First-principles data

Q: What does at 0 K, r2SCAN give for InGaSe3S2 in Cc?
A: The maximum clamped Pockels coefficient r^S is 22.55 pm/V, the maximum clamped electro-optic figure of merit n³r is 529.0 pm/V and the largest clamped electro-optic figure of merit n³r/ε with ε along the field is 32.51 pm/V.

Task: estimate the at 0 K, r2SCAN+rVV10 result for Na2SbAsSe4 in C2.
Answer: maximum clamped Pockels coefficient r^S 77.18 pm/V, maximum clamped electro-optic figure of merit n³r 1823.1 pm/V and clamped n³r/ε in the optimal direction (ε parallel to the applied field) 49.42 pm/V

Q: What does at 0 K, r2SCAN give for NdZr3F15 in R3m?
A: The maximum clamped Pockels coefficient r^S is 1.85 pm/V, the largest clamped electro-optic figure of merit n³r/ε with ε along the field is 0.82 pm/V and the maximum clamped electro-optic figure of merit n³r is 7.0 pm/V.

Q: What does at 0 K, r2SCAN give for ordered KGeTa0.5Nb0.5O5 in Pc?
A: The maximum clamped Pockels coefficient r^S is 21.84 pm/V, the largest clamped electro-optic figure of merit n³r/ε with ε along the field is 6.58 pm/V and the maximum clamped electro-optic figure of merit n³r is 145.4 pm/V.

Q: What does at 0 K, r2SCAN+rVV10 give for V2Mo2O11 in P1?
A: The maximum clamped Pockels coefficient r^S is 33.18 pm/V, the maximum clamped electro-optic figure of merit n³r is 469.9 pm/V and the clamped n³r/ε in the optimal direction (ε parallel to the applied field) is 12.53 pm/V.

Task: estimate the at 0 K, r2SCAN result for Ag4SbPS6 in Cm.
Answer: maximum clamped Pockels coefficient r^S 10.55 pm/V, maximum clamped electro-optic figure of merit n³r 234.9 pm/V and clamped n³r/ε in the optimal direction (ε parallel to the applied field) 12.27 pm/V

Q: What does at 0 K, r2SCAN give for AlTiNbO6 in Pc?
A: The maximum clamped Pockels coefficient r^S is 4.61 pm/V, the maximum clamped electro-optic figure of merit n³r is 62.2 pm/V and the largest clamped electro-optic figure of merit n³r/ε with ε along the field is 1.40 pm/V.

Q: What does at 0 K, r2SCAN+D4 give for SbBrF2 in Pca21?
A: The maximum clamped Pockels coefficient r^S is 19.35 pm/V, the maximum clamped electro-optic figure of merit n³r is 159.2 pm/V and the clamped n³r/ε in the optimal direction (ε parallel to the applied field) is 19.37 pm/V.

Task: estimate the at 0 K, r2SCAN+rVV10 result for KNaSb2Se4 in P1.
Answer: maximum clamped Pockels coefficient r^S 29.42 pm/V, maximum clamped electro-optic figure of merit n³r 653.5 pm/V and clamped n³r/ε in the optimal direction (ε parallel to the applied field) 49.31 pm/V

Q: What does at 0 K, r2SCAN give for As2TeS2 in Pnn2?
A: The maximum clamped Pockels coefficient r^S is 10.61 pm/V, the maximum clamped electro-optic figure of merit n³r is 254.9 pm/V and the largest clamped electro-optic figure of merit n³r/ε with ε along the field is 21.93 pm/V.

Q: What does at 0 K, r2SCAN+rVV10 give for diarsenic pentaselenide in Cc?
A: The maximum clamped Pockels coefficient r^S is 7.09 pm/V, the maximum clamped electro-optic figure of merit n³r is 167.1 pm/V and the clamped n³r/ε in the optimal direction (ε parallel to the applied field) is 16.38 pm/V.